Simulation summary

Crystal & Symmetry & System & Functional & Remark & Result \\
\hline
LiNbO3-type FeScO3 & R3c & - & r2SCAN+U & - & shear elastic modulus 85 GPa; elastic modulus 224 GPa \\
orthorhombic TiNb2C3 & #71 & - & anisotropic Eliashberg theory in r2SCAN & - & Tc (anisotropic Eliashberg, r2SCAN, any SOC correction included) 7.6 K \\
monoclinic CsGe2I5 & #12 & - & HSE06 & - & calculated band-gap energy 1.55 eV \\
orthorhombic LiFe2Ru6Al3 (121) & #71 & - & r2SCAN & - & γ_surf 2.49 J m⁻² \\
ScHfPt2SnBi & P-4m2 & gap: HSE06, wavelength: 365, period: 100, width: 30, height: 150 & an index that was given by hand & with an index that was given by hand & wire-grid transmission for the passed polarisation at 365 nm 58 %; film n at 365 nm 4.02; Im(ñ) of the film at 365 nm 2.49 \\
hexagonal TiSe & #187 & - & r2SCAN+D4 & - & solar absorptance of a flat surface 51 %; −ε1/ε2 at 633 nm 0.00; spectral reflectance at 633 nm 47 %; variation of reflectance R with polarisation at 633 nm 5 points \\
rhombohedral Li4Ca3O5 & #166 & - & r2SCAN & - & formation energy -2.59 eV/atom \\
tetragonal Er2Au2Sn & #136 & - & anisotropic Eliashberg theory in r2SCAN & - & superconducting transition temperature from anisotropic Eliashberg theory with the r2SCAN functional 0.3 K \\
rhombohedral Sr7Al6HfO18 & #148 & - & r2SCAN & - & formation energy -3.24 eV/atom \\
cubic Rh2S & #225 & - & r2SCAN & - & V/N 14.3 Å3/atom \\
tetragonal PbSn2Po3 (101) & #139 & - & r2SCAN+rVV10 & - & γ_surf 0.44 J m⁻² \\
tetragonal MgZn4S5 (130) & #82 & - & r2SCAN+rVV10 & - & γ_surf 0.83 J m⁻² \\
orthorhombic MgV2O5 & #63 & temperature: 300 & Boltzmann equation in PET-OMat, on a structure that the potential relaxed and DFT didn't & - & proportion of lattice thermal conductivity due to interband phonon tunnelling at 300 K (Boltzmann transport, machine-learned interatomic potential) 8.69 %; 4ph share of the total scattering rate of heat-carrying phonons at 300 K (phonon BTE with an ML potential) 20.1 %; cutoff MFP giving half of the total lattice thermal conductivity at 300 K by the BTE with a machine-learned force field 17.3 nm; lattice contribution to the a-axis thermal conductivity at 300 K (MLFF + BTE) 6.14 W/m·K; lattice thermal conductivity along the b axis at 300 K from the Boltzmann transport equation with a machine-learning potential 3.21 W/m·K; c-axis phonon thermal conductivity κph at T = 300 K (Boltzmann transport equation, MLFF) 5.25 W/m·K \\
hexagonal YWB4 & #191 & - & Boltzmann equation in r2SCAN & - & r2SCAN BTE coherent share of κ_lat at 300 K 0.40 %; mean relative phonon linewidth at 300 K (BTE, r2SCAN) 0.49 % \\
CrTiN2 & R-3m & - & PBEsol, harmonic & - & lowest Γ-point optical phonon frequency (PBEsol, negative if imaginary) 159 cm⁻¹; PBEsol wavenumber of the highest mode at q = 0 with no LO-TO correction 629 cm⁻¹; PBEsol-calculated frequency of the lowest-lying cell-doubling phonon (negative for an unstable mode) 126 cm⁻¹; most negative phonon frequency (PBEsol, 0 if no imaginary modes) 0 cm⁻¹; maximum phonon frequency (PBEsol) 629 cm⁻¹; centroid of the PBEsol phonon density of states 381 cm⁻¹ \\
cubic Hf8ReOs7 & #221 & - & r2SCAN & - & shear elastic modulus 128 GPa; elastic modulus 324 GPa \\